Simulation summary

## amorphous In-Ga-Zn oxide (In:Ga:Zn = 1:4:1), Ga atom (neighbours O at 1.81, 1.81, 1.83 and 1.85 Å; nearest metal Ga at 2.83 Å), defect-free, quenched sample 8
r2SCAN ΔSCF results
remark: not checked against measurements; a learned potential made the glass
Ga 2p XPS binding energy shift vs. the mean over Ga atoms in the defect-free film: 0.08 eV

## alpha-gallium nitride, As-Mn pair (As$_{\mathrm{N}}$–Mn$_{\mathrm{Ga}}$), charge +1, spin 3/2, about Cs symmetry, nucleus: Ga with 4 N at 1.94 to 1.98 Å, 3.29 Å from the atom with the most spin, mean of 2 alike
PBEsol on HSE06 geometries results
C$_{Q}$(⁶⁹Ga): 8.64 MHz
spin density integrated over the atom's Voronoi cell: 0.013 electrons

## GaEt3 adsorbed on fluorinated monoclinic ZrO2(-111), with 18.0 F per nm², non-dissociative adsorption, θ = 0.75 nm⁻²
RPBE-D3//r2SCAN+rVV10 results
remark: not checked against measurements; the surface is metastable, as it has a lower form
adsorption energy (negative if bound): -0.54 eV

## elementary step CHCCCHO* + * → CHCCCO* + H* on Ir(100)
harmonic transition-state theory on r2SCAN+rVV10//rev-vdW-DF2 results
remark: the same calculation in rev-vdW-DF2 missed its lab check on barriers
log10 of the forward rate constant in s⁻¹ at 200 °C: 6.8
log10 of the forward rate constant in s⁻¹ at 300 °C: 8.1
log10 of the forward rate constant in s⁻¹ at 400 °C: 8.9
common logarithm of the rate constant of the back reaction in s⁻¹ per site, at 300 °C and unit coverages: 5.1

## amorphous InGaZnO4 with 6.9 OH per nm², O atom (in F4HMoO; bonded to H and Mo, and to Ga of the surface) of the adsorbed product of the step O-MoF5* + H2O → O-MoF4(OH)* + HF (earlier: MoF6 binds at O-H and loses F as HF), coverage 0.86 per nm²
PBEsol ΔSCF on r2SCAN+rVV10 geometries results
remark: not checked against measurements; one small patch, and a learned potential made the glass; the surface is metastable, as it has a lower form; the product may have lower forms
XPS chemical shift of O 1s vs. O bonded to 2 H in H$_{2}$O(g): -2.56 eV

## reaction of Sc(OH)$_{2}$Br with H$_{2}$O to form Sc(OH)$_{3}$ and HBr in the gas phase
ωB97X-D3(BJ) results
remark: a structure keeps a stray imaginary mode
length of the newly formed Sc–O bond in the first product: 1.88 Å
Mayer bond order of the new Sc-O bond in the first product: 0.91
q$_{Hirshfeld}$(Sc) in product 1: 0.85 e

## gas-phase ligand exchange AlH(CH$_{3}$)$_{2}$ + HN(CH$_{3}$)$_{2}$ → AlH(N(CH$_{3}$)$_{2}$)(CH$_{3}$) + CH$_{4}$
transition-state theory with Eckart tunneling on ωB97M-V//ωB97X-D3(BJ) results
remark: this method missed its lab check on rates
log10 k$_{HPL}$ at 100 °C (k in cm³/molecule/s): -16.3
log10 k$_{HPL}$ at 200 °C (k in cm³/molecule/s): -16.0
log10 k$_{HPL}$ at 300 °C (k in cm³/molecule/s): -15.7
log10 k$_{HPL}$ at 400 °C (k in cm³/molecule/s): -15.5

## gas-phase dissociation MnCp(CO)(NH3) → MnCp(NH3) + CO
r2SCAN-D4//ωB97X-D3(BJ) results
remark: not checked against measurements; a ground state's spin is unsure
bond cleavage energy at 0 K: 1.72 eV

## N* on Ni/Si-terminated NiSi(010), axis order b < a < c, 1.7 nm⁻² of N, ground-state site
rev-vdW-DF2 results
max. host atom displacement: 0.20 Å
host deformation energy: 0.17 eV

## pristine (110) facet of Ta, ordered monolayer of the phosphonic acid C7H9O3P (R-PO(OH)2 → RPO3H* + ½ H2, R = benzyl)
BEEF-vdW on rev-vdW-DF2 geometries results
remark: this kind of calculation missed its lab check
optimal packing density among 3.72, 4.35 and 5.21 (lowest energy per molecule): 3.72 molecules/nm²

## anatase (titanium dioxide), vanadium at the Ti position, charge 0, spin 1/2, about Cs symmetry, nucleus: Ti with 6 O at 1.90 to 1.99 Å, 3.77 Å from the atom with the most spin, mean of 2 alike
HSE06 results
remark: hardly checked against measurements for such a metal
⁴⁷Ti principal hyperfine coupling constant (smallest in magnitude): -0.38 MHz
principal value of A(⁴⁷Ti) with the second-largest magnitude: -0.46 MHz
principal titanium-47 hyperfine parameter of greatest magnitude: -1.14 MHz
core spin-polarisation contribution to the ⁴⁷Ti Fermi contact term: 0.30 MHz

## diamond cubic silicon (Fd$\bar{3}$m, cubic), Au-Te pair (Au$_{\mathrm{Si}}$–Te$_{\mathrm{Si}}$), charge +1, spin 1, about C3v symmetry, nucleus: Si with 3 Si at 2.32 to 2.34 Å and 1 Au at 2.40 Å, 2.4 Å from the atom with the most spin, mean of 3 alike
HSE06 results
remark: the ground state is unsure
spin density integrated over the atom's Voronoi cell: 0.260 electrons
local s-channel spin population (PAW-sphere projection): 0.011 electrons
local p-channel spin population (PAW-sphere projection): 0.096 electrons
atomic d spin population ρ$_{d}$ (PAW sphere): 0.005 electrons

## pristine Mo(110) after an uptake of 3.6 N atoms nm⁻², recoil ejection of MoN from the surface, 10.93 eV outward recoil normal to the surface applied to all of MoN including shared ligands, one trajectory, 10 Mo-Mo and 2 N-Mo bonds to the surface, Mo 1.08 Å below the highest atom, A = 0.84 nm², T = 0 K, fragment tracked as kicked atoms plus retained ligands, lost pieces excluded
r2SCAN molecular dynamics results
local magnetic moment of the ejected fragment (atomic spheres) at 13.41 fs: 0.00 Bohr magnetons
local magnetic moment of the ejected fragment (atomic spheres) at 26.56 fs: 0.00 Bohr magnetons
local magnetic moment of the ejected fragment (atomic spheres) at 40.89 fs: 1.90 Bohr magnetons
local magnetic moment of the ejected fragment (atomic spheres) at 59.49 fs: 3.57 Bohr magnetons
local magnetic moment of the ejected fragment (atomic spheres) at 78.94 fs: 3.51 Bohr magnetons
local magnetic moment of the ejected fragment (atomic spheres) at 101.29 fs: 3.26 Bohr magnetons

## AlH$_{2}$Cl* → AlH$_{2}$* + Cl* step on a θ-CuAl$_{2}$(101) slab with mixed Al/Cu termination
rev-vdW-DF2 results
transition-state Al–Cl bond length for the bond being broken: 3.17 Å
ν‡ (magnitude of the imaginary frequency, fixed slab): 73 1/cm
net adsorbate charge at the transition state from Bader analysis: -0.51 e
zero-point vibrational energy correction to the forward reaction barrier: -0.03 eV

## 4H-silicon carbide, Be at the C position (Be$_{\mathrm{C}}$), 4H polytype, charge +3, spin 1/2, on the quasi-cubic site of C, about C1 symmetry, nucleus: Si with 3 C at 1.84 to 1.93 Å and 1 Be at 2.37 Å, 3.15 Å from the atom with the most spin
r2SCAN on HSE06 geometries results
remark: the isotropic part lacks core polarization
²⁹Si isotropic hyperfine coupling constant: -66.7 MHz
axial spin-dipolar term b of the ²⁹Si A-tensor (A∥ = a$_{iso}$ + 2b): -8.30 MHz

## diamond-cubic germanium (Fd$\bar{3}$m, cubic), B-Sb pair (B$_{\mathrm{Ge}}$–Sb$_{\mathrm{Ge}}$), at the measured lattice, charge 0, atom: Ge with 3 Ge at 2.44 to 2.46 Å and 1 Sb at 2.65 Å, 2.6 Å from the defect
PBEsol ΔSCF on r2SCAN geometries results
remark: such values missed their lab check; one k-point can split like atoms by about 0.3 eV
Ge 2p XPS chemical shift relative to the defect-free host: 0.17 eV

## quartz-type germania, Hf-vacancy pair (Hf$_{\mathrm{Ge}}$–V$_{\mathrm{Ge}}$), charge -1, spin 1/2, about C1 symmetry, nucleus: O with 1 Ge at 1.70 Å and 1 Hf at 2.10 Å, part of the defect, 2.51 Å from the atom with the most spin
r2SCAN on HSE06 geometries results
remark: in a test radical the isotropic part was over 25% off the all-electron value
Fermi contact hyperfine coupling a$_{iso}$ of ¹⁷O: -12.2 MHz
axial component of the ¹⁷O hyperfine tensor, (A∥ − A$_{iso}$)/2: -5.90 MHz

## unfunctionalized TiC(100), ordered monolayer of the amine C8H19N (R-NH2 → RNH2*, R = octyl), 5.36 molecules/nm², 1 per cell
rev-vdW-DF2 results
remark: this kind of calculation missed its lab check
monolayer thickness d between the uppermost atoms of the uncoated substrate and of the molecules, neglecting H: 11.6 Å

## a-In-Ga-O (cation ratio In:Ga = 1:1), O atom (neighbours Ga at 1.96 Å (which has 5 O), In at 2.15 Å (5 O), In at 2.21 Å (4 O), In at 2.31 Å (6 O); 2.65 Å from the defect) at an O vacancy holding one H (charge +1; as H on metal; the missing O was bonded to 2 In and 1 Ga; nearest metals Ga at 1.7 Å, In at 2.2 Å, In at 2.3 Å, In at 3.6 Å and In at 3.7 Å)
HSE06 on r2SCAN geometries results
remark: such values missed their lab check; a learned potential made the glass
¹⁷O quadrupolar coupling constant C_Q: -2.68 MHz
electric field gradient asymmetry parameter: 0.83

## a single Fe adatom on Au(111)
transition-state theory on r2SCAN+rVV10 results
remark: this method missed its lab check on barriers
hopping rate per path in the easiest direction at 25 °C: 2.9e+10 s⁻¹
hopping rate per path in the easiest direction at 100 °C: 7.4e+10 s⁻¹

## gaseous MoO(OH)2, name: dihydroxooxomolybdenum
G0W0@ωB97X-D3(BJ)//ωB97X-D3(BJ) results
remark: not checked against measurements; a ground state's spin is unsure
E$_{B}$ of occupied level 7 (numbered from the HOMO, degenerate levels grouped): 13.1 eV
E$_{B}$ of occupied level 8 (numbered from the HOMO, degenerate levels grouped): 13.5 eV
E$_{B}$ of occupied level 9 (numbered from the HOMO, degenerate levels grouped): 13.9 eV
E$_{B}$ of occupied level 10 (numbered from the HOMO, degenerate levels grouped): 14.2 eV
E$_{B}$ of occupied level 11 (numbered from the HOMO, degenerate levels grouped): 17.1 eV
E$_{B}$ of occupied level 12 (numbered from the HOMO, degenerate levels grouped): 17.4 eV

## a single Pd adatom on monolayer 1T-HfS2
transition-state theory on PBEsol with r2SCAN+rVV10's prefactor results
remark: the same calculation in r2SCAN+rVV10 missed its lab check on barriers
hopping rate per path in the easiest direction at 25 °C: 0.027 s⁻¹
hopping rate per path in the easiest direction at 100 °C: 18 s⁻¹
hopping rate per path in the easiest direction at 250 °C: 30000 s⁻¹
hopping rate per path in the easiest direction at 400 °C: 1.8e+06 s⁻¹

## single Zn atom adsorbed at the B step edge (triangular microfacet) of Cu(111)
transition-state theory on RPBE with r2SCAN+rVV10's prefactor results
remark: the same calculation in r2SCAN+rVV10 missed its lab check on barriers; the prefactor is assumed, and may be tenfold off
exchange rate per path for step descent at 25 °C: 3e+08 s⁻¹
exchange rate per path for step descent at 100 °C: 1.7e+09 s⁻¹
exchange rate per path for step descent at 250 °C: 1.2e+10 s⁻¹
exchange rate per path for step descent at 400 °C: 3.6e+10 s⁻¹

## F-decorated O vacancy close to the interface of GeO$_{2}$ on Ge(001), d$_{int}$ = 0.4 Å (in a-GeO$_{2}$, from interface #1)
r2SCAN results
remark: one site in one model; one charge is only metastable; the same calculation in HSE06 missed its lab check
thermodynamic transition level ε(0/-1) relative to the Ge valence band maximum: 0.28 eV